crystal; space group; case; functional; N(E) within ~0.4 eV of EF [states/eV per atom]
RhPtAl2; Cmmm; neutral Rh-on-Pt antisite, 32-atom cell; AM05; 0.318